DFT results

Compound	Space group	System	Functional	Remark	Result
orthorhombic Ti₃C	Pbcn	-	r2SCAN meta-GGA	-	atomic volume 14.4 Å^3/atom
tetragonal NaCaP	P4/nmm	-	HSE06 hybrid DFT	-	calculated lowest direct bandgap 2.08 eV
orthorhombic Sc₂ZrCo	Cmcm	-	r2SCAN meta-GGA	-	enthalpy of formation -0.12 eV per atom
BeBr2	Pbcm	(210) surface	r2SCAN+rVV10	-	surface formation energy 0.20 J/m^2
monoclinic AgBi₂Te₄	Cm	-	r2SCAN+rVV10	-	calculated band gap 0.00 eV
monoclinic LiBa₃RuNb₄O₁₅	Cm	-	r2SCAN meta-GGA	-	bulk modulus B 108 GPa
tetragonal LuVBi₂	I4mm	-	r2SCAN+rVV10	-	net magnetic moment μ 0.01 μB/atom
ZnCrF4	P21/c	-	r2SCAN+U	the magnetic order is undecided	max. atomic moment 3.10 μ_B; saturation magnetisation μ_0M_s 0.64 T; lowest energy among non-FM spin configurations, referenced to FM 0.0 meV per magnetic atom